{"compound": "Fe5B2", "space_group": "C2/c", "system": "(110) surface", "method": "r2SCAN+rVV10", "work function φ [eV]": 4.14}